Task: estimate the r2SCAN+rVV10 result for Y single atom on freestanding graphene with a V_6 hole (one C6 ring removed) edged by 6 substitutional O atoms (where the adatom comes to rest) (remark: the spin state depends on the k-mesh).
Answer: Hirshfeld moment of Y 1.41 μB and net spin moment 1.7 μB

Task: estimate the RPBE result for the asymmetric 41.0° grain boundary (1 -11 7)/(3 -3 1) (Σ57) in fluorite NiSi2 (remark: not checked against measurements).
Answer: grain boundary energy 0.82 J/m²

Q: What does r2SCAN meta-GGA give for an O atom (bonded to 1 In, 1 Ga and 1 Zn; 2.90 Å from the defect) at an O vacancy holding two H (charge +2; as one H on metal and a hydroxyl; the missing O was bonded to 3 In and 1 Ga; nearest metals Ga at 1.9 Å, In at 2.3 Å, In at 2.4 Å, In at 2.6 Å and In at 3.5 Å) in amorphous InGaZnO4 with a low mass density of 5.53 g cm⁻³ (remark: not checked against measurements; a learned potential made the glass; includes a lasting rearrangement of the glass; without the cell's charged background, about 0.2 eV higher per unit of positive charge; with the core hole its sign may differ)?
A: The initial-state O 1s binding-energy shift (relative to its element's mean in the defect-free film) is -0.24 eV and the initial-state O 1s binding-energy shift (relative to the same atom without the defect) is 0.19 eV.

Q: What does r2SCAN meta-GGA give for a regular Zn-O bond near the interface of amorphous HfO2 on amorphous InGa3Zn2O8 (0.3 Å into the amorphous HfO2 from interface 1, total charge 0, reaction: Zn-O + H2 → Zn-H + H-O) (remark: one path at one site in one model; the bonds that change differ from those named; the end differs between HSE06 and r2SCAN; only H's modes are counted; not checked against measurements)?
A: The zero-point correction to the forward barrier (with hydrogen) is -0.045 eV, the zero-point correction to the forward barrier (with deuterium) is -0.032 eV, the zero-point correction to the reverse barrier (with hydrogen) is -0.094 eV, the zero-point correction to the reverse barrier (with deuterium) is -0.066 eV, the zero-point correction to the reaction energy (with hydrogen) is 0.049 eV and the zero-point correction to the reaction energy (with deuterium) is 0.035 eV.

Q: What does r2SCAN+rVV10 give for I-for-N substitution in a suspended h-BN monolayer (remark: not checked against measurements)?
A: The formation energy when neutral (from solid I and N2 gas) is 6.09 eV.

Task: estimate the rev-vdW-DF2//r2SCAN+rVV10 result for the reaction [C2H2N3]* + MoO2Cl2 → Cl* + [C2H2N3]MoO2Cl at a full inhibitor layer of 1,2,4-triazole (bound by triazole + NH2* → C2H2N3* + NH3; 3.4 per nm²), less one molecule per cell, on a-Si3N4 with 4.3 NH2/nm² and 4.3 NH/nm² (1.16 nm² supercell) (remark: not checked against measurements; its edge-sharing tetrahedra may be unusually reactive; one patch of a glass that a learned potential made; the slab has a lower form).
Answer: transition-state energy (relative to the separated reactants) 1.42 eV, activation barrier (from the adsorbed state) 2.66 eV, reaction energy (from the separated reactants to the adsorbed products) -0.27 eV and reaction energy (from the separated reactants to the separated products) 0.36 eV

Q: What does HSE06 on r2SCAN geometries give for an O atom (bonded to 1 In and 2 Ga; 2.82 Å from the defect) at an O vacancy holding one H (charge +1; as H on metal; the missing O was bonded to 2 In and 1 Ga; nearest metals In at 1.8 Å, In at 2.0 Å, Ga at 2.8 Å, In at 3.6 Å and Ga at 3.7 Å) in amorphous indium gallium oxide with an atomic In:Ga ratio of 1:1 (remark: such values missed their lab check; a learned potential made the glass; includes a lasting rearrangement of the glass)?
A: The quadrupole coupling C_Q of ¹⁷O is 6.24 MHz.

Q: What does HISS give for chlorine incorporated in place of oxygen in an amorphous oxide of In, Ga and Zn in the atomic ratio 4:2:3 (remark: a learned potential made the glass; not checked against measurements; some of its traps are shallow in r2SCAN, and may ionise in a larger cell)?
A: The standard deviation over sites of the transition level (+1/-1) is 0.25 eV.

Task: estimate the ωB97X-D3(BJ) result for the reactant complex of the gas-phase oxidative addition Ru(C2H5)Cp(CO) + SiH2Cl2 → Ru(SiH2Cl)(C2H5)CpCl(CO) (S = 0).
Answer: entropy at 298 K and 1 bar relative to the separated reactants -180.6 J/(mol K), Ru-H distance (additional bond between the two reactants) 1.60 Å, Ru-H Mayer bond order (additional bond between the two reactants) 0.61 and total Hirshfeld charge on the first reactant's atoms 0.22 e

Q: What does r2SCAN on r2SCAN+rVV10 geometries give for a C atom (bonded to 3 H and Al; one of 2 alike) of intact adsorbed AlMe2F on surface-hydroxylated (0001) α-Al2O3 (areal density of bridging OH = 15.3 nm⁻²) (0.73 nm⁻² coverage)?
A: The Bader charge of C (ground state) is -0.69 e, the Bader charge of C (with the core hole, counting its charge) is -1.35 e, the adsorbate's gain of Bader electrons with the core hole (which overstates the charge transfer) is 0.08 and the range of the initial-state C 1s shifts over the like atoms (highest less lowest) is 0.16 eV.

Task: estimate the LAK on r2SCAN geometries result for a Zn atom (bonded to 4 O; 3.88 Å from the defect) at an O vacancy holding one H (charge -1; as H on metal; the missing O was bonded to 1 Ga and 3 Zn; nearest metals Zn at 1.4 Å, Zn at 1.4 Å, Zn at 1.6 Å, Zn at 3.4 Å and Zn at 3.4 Å) in amorphous indium gallium zinc oxide with an atomic ratio of In:Ga:Zn = 1:3:6 (remark: such values missed their lab check; a learned potential made the glass; metals trap two of the electrons, and in HSE06 such forms are almost never as stable as charge +1).
Answer: quadrupole coupling C_Q of ⁶⁷Zn 19.3 MHz

Task: estimate the scalar-relativistic CCSD(T) result for the Li + Fe system (two neutral atoms in free space) (lowest state found, referenced to the free atoms) (remark: not checked against measurements).
Answer: interaction energy (0.07 Å apart) 9739.8 eV, interaction energy (0.1 Å apart) 5734.7 eV, interaction energy (0.125 Å apart) 4028.1 eV, interaction energy (0.15 Å apart) 2969.4 eV, interaction energy (0.2 Å apart) 1745.0 eV and interaction energy (0.25 Å apart) 1086.1 eV

Q: What does r2SCAN+rVV10 give for NO adsorbed on α-cristobalite SiO2(101) with 2.4 OSiMe3 and 2.4 OH per nm² (coverage 0.61 per nm², reacted: CH3NO (with CH3 from the surface, on Si)) (remark: not checked against measurements; one of several forms of this termination; other products may be lower)?
A: The reactive adsorption energy from the gas (negative if exothermic) is -1.17 eV.

Q: What does rev-vdW-DF2 give for a 4-layer stack of WS2 in AbA CaC AcA CbC stacking (sites lettered from the bottom, anions in capitals) (remark: not checked against measurements)?
A: The mean electrostatic potential at layer 2's atoms minus layer 1's (from the bottom) is 68.3 mV, the mean electrostatic potential at layer 3's atoms minus layer 2's (from the bottom) is 0.0 mV and the mean electrostatic potential at layer 4's atoms minus layer 3's (from the bottom) is -68.3 mV.

Task: estimate the ωB97M-V/C-PCM//B3LYP-D4 with no outer waters result for the displacement of one H2O from [Sn(H2O)5]²⁺(aq) by H2PO4⁻(aq) to form [Sn(H2PO4)(H2O)4]⁺(aq) (ligand, in any protonation state: phosphate) (remark: the same calculation in ωB97M-V/SMD missed its lab check).
Answer: log10 of the binding constant at 25 °C 14.5

Task: estimate the r2SCAN meta-GGA result for monoclinic P21/c Hf0.5Zr0.5O2 doped with 18.8% Ge on the cation sites (0 GPa, Hf13Zr13Ge6O64 quasirandom supercell, single configuration) (remark: the monoclinic phase is strongly distorted).
Answer: mean static permittivity (at fixed strain) 18.6, lowest principal static permittivity (at fixed strain) 15.6, middle principal static permittivity (at fixed strain) 19.2 and highest principal static permittivity (at fixed strain) 21.1